| formula | system | functional | effective coordination number (ECN) of O | average bond length of O [Å] |
|---|---|---|---|---|
| Pbcn-phase HfO2 with Lu and Ta substituting 6.25% and 6.25% of the cations, respectively | σ = 0, single SQS configuration, Hf28Lu2Ta2O64 | r2SCAN+rVV10 | 2.9 | 2.077 |
| monoclinic Hf0.5Zr0.5O2, space group P21/c, doped with lanthanum (12.5% of cation sites) and containing 3.12% compensating oxygen vacancies | epitaxially strained to the (001) plane of the polar phase at 0% biaxial strain, in its own lowest-energy orientation, single Hf14Zr14La4O62 SQS | r2SCAN+rVV10 | 3.2 | 2.141 |
| Sn-doped monoclinic Hf0.5Zr0.5O2 (P21/c) with 6.25% of cation sites doped and uncompensated O vacancies on 1.56% of O sites | σ = 0, single SQS configuration, Hf15Zr15Sn2O63 | r2SCAN+rVV10 | 3.4 | 2.133 |
| antipolar orthorhombic (Pbca) Hf0.5Zr0.5O2 with Ca on 3.12% of the cation sites and compensating vacancies on 1.56% of the O sites | clamped to the polar phase's (001) plane at -2% biaxial strain, in its own lowest orientation, one quasi-random Zr16Hf15CaO63 cell | r2SCAN+rVV10 | 3.4 | 2.137 |